{"compound": "hexagonal Zr3PtCu2Al3", "space_group": "P-62m", "method": "HSE12s", "calculated band gap [eV]": 0.00}
{"compound": "orthorhombic YAl", "space_group": "Cmcm", "method": "HSE12+SOC", "calculated band gap [eV]": 0.00}
{"compound": "tetragonal MnCoTe2", "space_group": "P-4m2", "method": "r2SCAN+rVV10", "calculated band gap [eV]": 0.00}
{"compound": "In2PAs", "space_group": "Cm", "system": "(010) surface, 8.5 Å film", "method": "LDA", "calculated band gap [eV]": 1.03}
{"compound": "tetragonal RuRh2Pt(100) surface", "space_group": "I-4m2", "system": "film thickness 9.5 Å", "method": "HSE", "calculated band gap [eV]": 0.00}
{"compound": "rhombohedral Rh3Al4", "space_group": "R-3m", "method": "HISS", "calculated band gap [eV]": 0.00}
{"compound": "tetragonal IrZn8(100) surface", "space_group": "I4/mmm", "system": "film thickness 8.1 Å", "method": "HISS", "calculated band gap [eV]": 0.00}
{"compound": "TiCu2", "space_group": "Cmcm", "system": "(100) surface, 15.7 Å film", "method": "HISS", "calculated band gap [eV]": 0.00}
{"compound": "monoclinic Li3Lu3SeS5", "space_group": "Cm", "method": "HSE", "calculated band gap [eV]": 2.85}
{"compound": "rhombohedral Ge2Te3(11-20) surface", "space_group": "R-3m", "system": "film thickness 10.1 Å", "method": "r²SCAN", "calculated band gap [eV]": 0.00}
{"compound": "orthorhombic WRh2(010) surface", "space_group": "Pnma", "system": "film thickness 4.3 Å", "method": "SOGGA", "calculated band gap [eV]": 0.00}
{"compound": "SnPtO4", "space_group": "Cmmm", "system": "(010) surface, 13.2 Å film", "method": "GGA-PBEsol", "calculated band gap [eV]": 0.00}
{"compound": "orthorhombic CoGeTe(001) surface", "space_group": "Pbca", "system": "film thickness 5.5 Å", "method": "HISS+SOC", "calculated band gap [eV]": 0.95, "measured": "bulk CoGeTe (orthorhombic, Pbca): band gap 0.6 eV (approximate)"}
{"compound": "Mg4PdZn2", "space_group": "R-3m", "system": "(0001) surface, 14.4 Å film", "method": "HSE", "calculated band gap [eV]": 0.00}
{"compound": "tetragonal FePt2(101) surface", "space_group": "I41/amd", "system": "film thickness 7.6 Å", "method": "r²SCAN", "calculated band gap [eV]": 0.00}
{"compound": "monoclinic Cs2TlAs(010) surface", "space_group": "P21/m", "system": "film thickness 7.5 Å", "method": "TASK", "calculated band gap [eV]": 1.45}